| formula | symmetry | system | method | remark | surface energy [J/m²] | experiment |
|---|---|---|---|---|---|---|
| MoRuGe₂(100) slab | P2₁ | t_film = 4.9 Å | GGA-PBEsol | - | 1.95 | - |
| pyrite-type SnO2 | Pa-3 | (001) surface, 10.2 Å film | PBE+D3 | - | 1.70 | - |
| elemental magnesium (Mg) | Fm-3m | (311) slab, t_film = 8.1 Å | GGA-PBEsol | - | 0.78 | Mg (P63/mmc): mean surface energy 0.79 J/m² |
| tetragonal CsAuBr₃(100) slab | - | t_film = 15.9 Å | PET-OMat-S (machine-learned potential) | - | 0.06 | - |
| calcium dicarbide (CaC₂) | I4/mmm | (001) slab, t_film = 12.7 Å | r²SCAN | - | 0.71 | - |
| WNb(010) slab | Cmmm | t_film = 9.1 Å | PET-OMat-S (machine-learned potential) | - | 2.59 | - |
| Pt₂Bi₃Sb(0001) slab | R-3 | t_film = 4.0 Å | r²SCAN | doubtful: it includes the strain energy of another functional's geometry | 0.41 | - |
| InGaAsSb | R3m | (11-20) surface, 6.6 Å film | GGA-PBE | - | 0.46 | - |
| GeSiC(010) slab | C2/m | t_film = 5.1 Å | LDA | doubtful: it includes the strain energy of another functional's geometry | 1.48 | - |
| CoPtSi4 | R-3m | (11-20) surface, 3.9 Å film | PET-OMat-S (machine-learned potential) | - | 1.28 | - |
| Heusler MnCo2Si | Fm-3m | (110) surface, 7.9 Å film | GGA-PBEsol | - | 2.50 | - |
| NaAlAsI(110) slab | Fmmm | t_film = 8.8 Å | PET-OMAD-S (machine-learned potential) | - | 0.34 | - |
| GeSi₄C(010) slab | Imm2 | t_film = 5.5 Å | r²SCAN | doubtful: it includes the strain energy of another functional's geometry | 1.53 | - |
| tungsten diarsenide (WAs₂) | C2/m | (100) slab, t_film = 12.0 Å | WC | doubtful: it includes the strain energy of another functional's geometry | 1.41 | - |
| beta-LiPb | Pm-3m | (110) surface, 9.9 Å film | r2SCAN+D3(BJ) | doubtful: it includes the strain energy of another functional's geometry | 0.62 | - |
| MoIr(10-10) slab | R-3m | t_film = 3.9 Å | MACE-MPA-0 (machine-learned potential) | - | 2.59 | - |
| Ti | Fm-3m | (001) surface, 18.3 Å film | CHGNet 0.3.0 (machine-learned potential) | - | 0.81 | Ti (P63/mmc): mean surface energy 1.7 J/m² |
| α-lithium metaaluminate(11-20) slab | R-3m | t_film = 4.2 Å | CHGNet 0.3.0 (machine-learned potential) | - | 1.62 | - |
| wurtzite zinc(II) sulfide(10-10) slab | - | t_film = 6.6 Å | WC | doubtful: it includes the strain energy of another functional's geometry | 0.46 | - |
| Mg₅ZnO₆(100) slab | C2/m | t_film = 12.8 Å | GGA-PBE | - | 0.87 | - |
| GaAl₂Sb₃(010) slab | Cm | t_film = 13.0 Å | GGA-PBEsol | - | 0.59 | - |
| TiSiC₂(11-20) slab | P3m1 | t_film = 6.4 Å | GGA-PBE | - | 1.93 | - |
| rock-salt rubidium hydride(110) slab | Fm-3m | t_film = 8.4 Å | TPSS | doubtful: it includes the strain energy of another functional's geometry | 0.23 | - |
| MnPBr | Pca21 | (100) surface, 11.7 Å film | PET-OMat-S (machine-learned potential) | not the ground state | -0.17 | - |
| Cd3SSe2 | P-3m1 | (11-20) surface, 5.9 Å film | GGA-PBEsol | - | 0.71 | - |
| PtNiSi2 | P4mm | (110) surface, 9.2 Å film | PET-OMat-S (machine-learned potential) | - | 0.70 | - |
| WTiC₂(11-20) slab | P-6m2 | t_film = 3.6 Å | GGA-PBEsol | - | 2.27 | - |
| clausthalite (lead monoselenide) | - | (110) slab, t_film = 8.7 Å | GGA-PBEsol | doubtful: it includes the strain energy of another functional's geometry | 0.35 | - |
| NiAs-type chromium(II) telluride(10-10) slab | - | t_film = 3.5 Å | CHGNet 0.3.0 (machine-learned potential) | - | 0.36 | - |
| InGa₅P₆(010) slab | Cm | t_film = 11.7 Å | GGA-PBEsol | - | 0.85 | - |
| aluminium diboride (AlB₂) | P6/mmm | (11-20) slab, t_film = 10.5 Å | PET-MAD-S 1.6 (machine-learned potential) | - | 2.40 | - |
| D019 Ti3Sn | P63/mmc | (0001) surface, 9.4 Å film | GGA-PBEsol | - | 1.73 | - |